First-principles data

According to LDA, oxygen incorporated on the arsenic sublattice in WZ indium arsenide (under -2% of biaxial strain in the (0001) plane, 1 in 18) (remark: doubtful) has a cell spin magnetic moment of 0.215 Bohr magnetons and a maximum site-projected spin moment of 0.035 Bohr magnetons. Experiment gives MgO (Fm-3m) a band gap of 7.8 eV (direct). At the PBEsol+D3 level, periclase (magnesium oxide) shows a theoretical bandgap of 4.8 eV. According to EAM (force field), a FeCo(110) slab (space group #221) (11.9 Å film) has a specific surface energy of 1.8 J m-2. At the r2SCAN level, Sr2Ca2Bi2O (space group #44) shows a cell volume per atom of 29 Å³ per atom. At the MACE-MPA-0 (machine-learned potential) level, CrMnB8 (space group #12) shows a G_Hill of 207.4 GPa, an aggregate Young's modulus Y (VRH) of 504.8 GPa, a polycrystalline Poisson's ratio ν (Hill average) of 0.217, a polycrystalline longitudinal sound velocity of 11.53 km/s, a vt (polycrystal) of 6.931 km/s and a θD from elastic constants of 1169 K. At the r2SCAN level, V3GeN (space group #63) shows an E_form of -0.8 eV/atom. At the MACE-MPA-0+D3(BJ) (machine-learned potential) level, In3GaO6 (space group R3) shows a mixing energy relative to In2O3 and Ga2O3 in the R-3c structure of 19.74 meV/atom. At the PBE+SOC level, rock-salt YS (space group Fm-3m) shows an electronic density of states near the Fermi level (within about 0.2 eV) of 0.462 states/eV per atom and an average Fermi velocity of 8.504 10⁵ m/s. According to PBE, BiSb3Se2Te4 (space group Cm) has a shortest nearest-neighbor distance of 2.809 angstrom. According to LAK, Sc2InAl3Mg3O12 (space group #8) has an effective mass of electrons of 0.44 m_e. According to PBEsol, phosphorus incorporated on the nitrogen sublattice in ditantalum nitride (space group #164) (1 in 9) has an electronic density of states near the Fermi level (within about 0.4 eV) of 0.411 states/eV per atom. At the PBEsol level, an ordered Hf0.5Zr0.5O2(100) slab (space group #59) (3.6 Å film) shows a mean nearest-neighbour distance of 1.980 angstrom, a film thickness (nucleus to nucleus) of 1.907 angstrom and a shortest nearest-neighbor distance of 1.975 angstrom. According to PBEsol, ordered Hf0.5Ti0.5O2 (space group #119) has a highest Gamma-point phonon wavenumber of the calculated cell of 856.0 cm^-1. According to r2SCAN, TiWAl6 (space group C2/m) has an electronic density of states near the Fermi level (within about 0.4 eV) of 0.244 states/eV per atom. At the PET-MAD-S 1.6 (machine-learned potential) level, CsScCl3 (space group #221) shows a G_Hill of 21.37 GPa, an aggregate Young's modulus Y (VRH) of 53.93 GPa, an elastic stiffness c11 of 78.44 GPa, an elastic stiffness c12 of 17.32 GPa and an elastic stiffness c44 of 16.77 GPa. According to r2SCAN, a neutral tungsten antisite on the selenium site (next to 3 Mo) in ordered W0.5Mo0.5Se2 (space group #187) (24-atom cell, from the pure elements) (remark: doubtful: it includes the strain energy of another functional's geometry) has an E_f of 6.1 eV.